Formula	System	Method	Remark	Core-level Hf 4f7/2 binding-energy shift (relative to the substrate's own line) [eV]	Initial-state part of the Hf 4f7/2 shift (relative to the substrate's own line) [eV]	Final-state (screening) part of the Hf 4f7/2 shift (relative to the substrate's own line) [eV]
amorphous HfO2 with 6.7 OH groups/nm²	surface Hf atom (bonded to 6 O, and to O of the adsorbate; 3.2 Å below the adsorbate-free surface's top heavy atom) beside intact adsorbed acetic acid, at a coverage of 0.84/nm²	r2SCAN ΔSCF on r2SCAN+rVV10 geometries	its lab check passed, but had no case like this; one small patch, and a learned potential made the glass; less sure for a transition metal in a compound	0.38	0.28	0.10